First-principles data

DFT-PBEsol predicts that a neutral Ti-on-Al antisite (next to 8 Mn and 6 Ti) in Ti2Mn4Al3 in P-3m1 (36-atom cell) has a density of states within about 0.4 eV of the Fermi level of 0.777 states/eV per atom, a spin polarisation near the Fermi level of -43.36 %, a net spin moment of the cell of 11 μB and a largest spin moment on one atom of 1.352 μB.